compound	system	theory	remark	E_seg relative to a substitutional site in bulk MoSi2 (negative if bound) [eV]
As substituting on the Si site at the (211) twin interface in C11b-type MoSi2	solute at the Si site with the most free volume, 1 atom per 0.85 nm²	r2SCAN meta-GGA	not checked against measurements	-0.49